r2SCAN+rVV10 gives CeNPSn [R-3m, No. 166] a cell volume per atom of 21.1 Å³/atom.
r2SCAN gives Sc2Zn3 [Cmcm, No. 63] a transport spin polarization (negative if minority spins dominate) of 0.00 %, a smallest principal plasma frequency of 1.65 eV, a largest plasma energy ħω_p along any direction of 5.32 eV, a ρλ figure of merit of 15.4 10⁻¹⁶ Ω m², a (ρλ)_min (best transport axis) of 8.8 10⁻¹⁶ Ω m² and a worst-axis ρλ product of 71.0 10⁻¹⁶ Ω m².
HSE06 predicts that Zn2TeO5 [C2/c] has a computed minimum direct band gap of 3.27 eV.
HSE06, on the structure from r2SCAN+U, of the electrons alone, at long wavelengths gives Cr5O12 [Pbcn] an optical birefringence of 0.027 and a refractive index n of 2.169.